Computed values

When an O atom (bonded to 3 In and 1 Ga; 3.68 Å from the defect) at interstitial H (charge -1; as a hydroxyl; nearest metals In at 2.5 Å, In at 2.7 Å, In at 2.8 Å, Ga at 2.8 Å and Ga at 2.9 Å) in a-InGaZnO (In:Ga:Zn = 10:1:1) is calculated with r2SCAN (remark: such values missed their lab check; a learned potential made the glass; it may ionize in a larger cell; metals trap two of the electrons, and in HSE06 such forms are almost never as stable as charge +1), the quadrupole coupling C_Q of ¹⁷O is 3.10 MHz and the field-gradient asymmetry η is 0.76.
We ran LAK on r2SCAN geometries on an O atom (bonded to 4 Zn; 2.77 Å from the defect) at interstitial H (charge -1; as a hydroxyl; nearest metals Zn at 2.4 Å, Zn at 2.5 Å, Zn at 2.6 Å, Zn at 2.6 Å and Zn at 2.8 Å) in a-GaZnO (Ga:Zn = 1:5) (remark: such values missed their lab check; a learned potential made the glass; it may ionize in a larger cell; metals trap two of the electrons, and in HSE06 such forms are almost never as stable as charge +1; includes a lasting rearrangement of the glass) and found that its quadrupole coupling C_Q of ¹⁷O is 3.67 MHz.
We ran r2SCAN on an O atom (bonded to 2 Ga and 1 Zn at 1.83 to 1.93 Å) in a-GaZnO (Ga:Zn = 5:1) (defect-free, quenched sample 7) (remark: such values missed their lab check; a learned potential made the glass) and found that its quadrupole coupling C_Q of ¹⁷O is 5.74 MHz and its field-gradient asymmetry η is 0.60.
We ran r2SCAN on an O atom (bonded to 1 In, 1 Ga and 2 Zn; 2.83 Å from the defect) at an O vacancy with one H 3.6 Å away (charge -1; as H on metal; the missing O was bonded to 3 In and 1 Ga; the metals nearest to the vacant site are Zn at 1.5 Å, Ga at 1.6 Å, In at 2.5 Å, Zn at 2.8 Å and Zn at 3.5 Å) in a-InGaZnO (In:Ga:Zn = 3:1:2) (remark: such values missed their lab check; a learned potential made the glass; it may ionize in a larger cell; metals trap two of the electrons, and in HSE06 such forms are almost never as stable as charge +1) and found that its quadrupole coupling C_Q of ¹⁷O is -2.19 MHz and its field-gradient asymmetry η is 0.62.
We ran r2SCAN on an O atom (bonded to 4 In; to 3 In without the defect; 2.89 Å from the defect) at interstitial H (charge -1; as H on metal; nearest metals Zn at 1.8 Å, In at 2.0 Å, In at 3.3 Å, In at 3.3 Å and In at 3.4 Å) in a-InZnO (In:Zn = 5:1) (remark: such values missed their lab check; a learned potential made the glass; usually not the lowest form at this charge) and found that its quadrupole coupling C_Q of ¹⁷O is 3.14 MHz and its field-gradient asymmetry η is 0.40.
When an O atom (bonded to 2 In and 2 Ga; 3.61 Å from the defect) at an O vacancy with one H 4.0 Å away (charge +1; as H on metal; the missing O was bonded to 1 In and 2 Zn; the metals nearest to the vacant site are Zn at 1.8 Å, In at 2.2 Å, Zn at 2.3 Å, In at 2.8 Å and Ga at 3.1 Å) in a-InGaZnO₄ obtained at a quenching rate of 270 K ps⁻¹ is calculated with HSE06 on r2SCAN geometries (remark: such values missed their lab check; a learned potential made the glass; includes a lasting rearrangement of the glass), the quadrupole coupling C_Q of ¹⁷O is 1.81 MHz.
When an O atom (bonded to 3 In and 1 Ga at 1.89 to 2.28 Å) in amorphous In-Ga oxide (In:Ga = 2:1) (defect-free, quenched sample 8) is calculated with HSE06 on r2SCAN geometries (remark: such values missed their lab check; a learned potential made the glass), the quadrupole coupling C_Q of ¹⁷O is 2.86 MHz.
We ran r2SCAN on an O atom (bonded to 2 Ga and 1 Zn at 1.82 to 1.95 Å) in a-GaZnO (Ga:Zn = 2:1) (defect-free, quenched sample 3) (remark: such values missed their lab check; a learned potential made the glass) and found that its quadrupole coupling C_Q of ¹⁷O is 4.90 MHz and its field-gradient asymmetry η is 0.48.
When an O atom (bonded to 1 In and 3 Zn; 3.06 Å from the defect) at interstitial H (charge -1; as H on metal; nearest metals Zn at 1.7 Å, Zn at 1.8 Å, Zn at 2.8 Å, Zn at 3.0 Å and In at 3.0 Å) in a-InGaZnO (In:Ga:Zn = 1:1:2) is calculated with r2SCAN (remark: such values missed their lab check; a learned potential made the glass; usually not the lowest form at this charge), the quadrupole coupling C_Q of ¹⁷O is 2.19 MHz and the field-gradient asymmetry η is 0.83.
We ran r2SCAN on an O atom (bonded to 1 In and 3 Zn at 1.92 to 2.27 Å) in a-InGaZnO (In:Ga:Zn = 1:1:4) (defect-free, quenched sample 5) (remark: such values missed their lab check; a learned potential made the glass) and found that its quadrupole coupling C_Q of ¹⁷O is -2.53 MHz and its field-gradient asymmetry η is 0.70.
We ran HSE06 on r2SCAN geometries on an O atom (bonded to 3 In and 1 Ga; 2.95 Å from the defect) at an O vacancy holding two H (charge 0; as two H on metals; the missing O was bonded to 3 In and 1 Ga; nearest metals In at 2.1 Å, Ga at 2.2 Å, In at 2.4 Å, In at 2.4 Å and Ga at 3.7 Å) in a-InGaZnO (In:Ga:Zn = 3:2:1) (remark: such values missed their lab check; a learned potential made the glass) and found that its quadrupole coupling C_Q of ¹⁷O is 4.95 MHz.
When an O atom (bonded to 3 Ga; 3.33 Å from the defect) at an O vacancy holding one H (charge +1; as H on metal; the missing O was bonded to 3 Ga; nearest metals Ga at 1.8 Å, Ga at 1.9 Å, Ga at 2.2 Å, Ga at 3.6 Å and Ga at 3.8 Å) in a-InGaO (In:Ga = 1:5) is calculated with HSE06 on r2SCAN geometries (remark: such values missed their lab check; a learned potential made the glass), the quadrupole coupling C_Q of ¹⁷O is 6.01 MHz.
When an O atom (bonded to 1 In, 2 Ga and 1 Zn; 2.98 Å from the defect) at interstitial H (charge -1; as H on metal; nearest metals Ga at 1.5 Å, Zn at 2.3 Å, Ga at 3.1 Å, Ga at 3.2 Å and Ga at 3.2 Å) in a-InGaZnO (In:Ga:Zn = 1:2:1) is calculated with r2SCAN (remark: such values missed their lab check; a learned potential made the glass; usually not the lowest form at this charge), the quadrupole coupling C_Q of ¹⁷O is 2.56 MHz and the field-gradient asymmetry η is 0.31.
When an O atom (bonded to 2 In and 2 Zn at 2.00 to 2.40 Å) in a-InGaZnO (In:Ga:Zn = 5:1:6) (defect-free, quenched sample 6) is calculated with r2SCAN (remark: such values missed their lab check; a learned potential made the glass), the quadrupole coupling C_Q of ¹⁷O is -1.21 MHz and the field-gradient asymmetry η is 0.66.
When an O atom (bonded to 2 In and 2 Zn; 2.97 Å from the defect) at an O vacancy (charge +2; the missing O was bonded to 4 Zn; nearest metals Zn at 2.2 Å, Zn at 2.2 Å, Zn at 2.3 Å, Zn at 2.6 Å and In at 2.9 Å) in a-InZnO (In:Zn = 1:5) is calculated with HSE06 on r2SCAN geometries (remark: such values missed their lab check; a learned potential made the glass), the quadrupole coupling C_Q of ¹⁷O is 2.15 MHz.
We ran HSE06 on r2SCAN geometries on an O atom (neighbours Zn at 1.95 Å (which has 4 O), Zn at 1.98 Å (4 O), In at 2.04 Å (5 O), Zn at 2.06 Å (4 O); 3.08 Å from the defect) at an O vacancy with one H 3.9 Å away (charge -1; as H on metal; the missing O was bonded to 1 In and 3 Zn; the metals nearest to the vacant site are In at 1.7 Å, Zn at 1.8 Å, In at 2.4 Å, In at 2.5 Å and Zn at 3.2 Å) in a-InZnO (In:Zn = 1:2) (remark: such values missed their lab check; a learned potential made the glass; it may ionize in a larger cell; metals trap two of the electrons, and in HSE06 such forms are almost never as stable as charge +1; includes a lasting rearrangement of the glass; the sign means little, as η is near 1) and found that its quadrupole coupling C_Q of ¹⁷O is 3.50 MHz and its field-gradient asymmetry η is 0.99.